PBE0-D3(BJ)//ωB97X-D3(BJ) predicts that the gas-phase ligand exchange W(CH3)6 + SiH2Cl2 → W(CH3)5Cl + SiH2ClCH3 (remark: not checked against measurements) has a reaction enthalpy at 298 K of -70.2 kJ/mol.

PW6B95-D3(BJ)//ωB97X-D3(BJ) predicts that the gas-phase formation of Ta(CH3)2BrCl2 and CH4 from Ta(CH3)3Cl2 and HBr by protonolysis (remark: the same calculation in ωB97M-V missed its lab check on transition metals' reaction enthalpies) has a reaction enthalpy at 298 K of -159.3 kJ/mol.

PW6B95-D3(BJ)//ωB97X-D3(BJ) predicts that the gas-phase formation of Ga(C2H5)I2 and C2H6 from Ga(C2H5)2I and HI by protonolysis has a reaction enthalpy at 298 K of -147.1 kJ/mol.

r2SCAN-D4//ωB97X-D3(BJ) gives the gas-phase formation of SiF3N(CH3)2 and H2 from SiHF2N(CH3)2 and HF by protonolysis a reaction enthalpy at 298 K of -151.7 kJ/mol.

PBE0-D3(BJ)//ωB97X-D3(BJ) gives the gas-phase formation of Ga(CH3)Cl2 and CH4 from Ga(CH3)2Cl and HCl by protonolysis a reaction enthalpy at 298 K of -124.5 kJ/mol.

CCSD(T)//ωB97X-D3(BJ) gives the protonolysis channel of the gas-phase YCl3 + CH3CH(CH3)OH reaction leading to Y(CH3CH(CH3)O)Cl2 + HCl (remark: the same calculation in ωB97M-V missed its lab check on transition metals' reaction enthalpies) a reaction enthalpy at 298 K of 22.1 kJ/mol.

PW6B95-D3(BJ)//ωB97X-D3(BJ) gives the homogeneous gas-phase ligand exchange V(N(CH3)2)4 + SiH2Cl2 → V(N(CH3)2)3Cl + SiH2ClN(CH3)2 (remark: not checked against measurements) a reaction enthalpy at 298 K of -60.6 kJ/mol.

r2SCAN-D4//ωB97X-D3(BJ) predicts that the protonolysis channel of the gas-phase PtF6 + HN(CH3)2 reaction leading to Pt(N(CH3)2)F5 + HF (remark: the same calculation in ωB97M-V missed its lab check on transition metals' reaction enthalpies; spin-contaminated; a species has a lower, rearranged form; strong spin-orbit coupling is left out) has a reaction enthalpy at 298 K of -272.9 kJ/mol.

ωB97M-V//ωB97X-D3(BJ) gives gas-phase ligand exchange between TiI4 and GeH4 to form TiHI3 and GeH3I (remark: not checked against measurements) a reaction enthalpy at 298 K of 80.3 kJ/mol, a Gibbs energy of reaction at 100 °C and 1 bar of 64.3 kJ/mol, a Gibbs energy of reaction at 200 °C and 1 bar of 59.2 kJ/mol, a Gibbs energy of reaction at 300 °C and 1 bar of 53.9 kJ/mol and a Gibbs energy of reaction at 400 °C and 1 bar of 48.4 kJ/mol.

CCSD(T)//ωB97X-D3(BJ) gives the gas-phase formation of WO(CH3CH2O)Cl3 and HCl from WOCl4 and CH3CH2OH by protonolysis (remark: the same calculation in ωB97M-V missed its lab check on transition metals' reaction enthalpies) a reaction enthalpy at 298 K of -43.2 kJ/mol.

CCSD(T)//ωB97X-D3(BJ) predicts that gas-phase ligand exchange between WH2Cl3 and BH3 to form WH3Cl2 and BH2Cl (remark: not checked against measurements; a structure keeps a stray imaginary mode; strong spin-orbit coupling is left out) has a reaction enthalpy at 298 K of 7.3 kJ/mol.

CCSD(T)//ωB97X-D3(BJ) predicts that the gas-phase formation of SiH2IOCH(CH3)2 and HI from SiH2I2 and CH3CH(CH3)OH by protonolysis has a reaction enthalpy at 298 K of -31.4 kJ/mol.